Computed values

Cs2CdNiF6 (Fm-3m), neutral F vacancy (V_F), supercell of 30 atoms / r2SCAN+rVV10 (remark: not the ground state) / net spin magnetic moment per cell 5 μ_B / largest local magnetic moment (spin contribution) 1.756 μ_B
Bi3SbSeTe5 (Cm), neutral Bi vacancy (V_Bi) (site 2 of 3), supercell of 30 atoms / optPBE-vdW (remark: doubtful: the moment doesn't fit the electron count, so bands are partly filled on this k-mesh) / net spin magnetic moment per cell 0.522 μ_B / largest local magnetic moment (spin contribution) 0.073 μ_B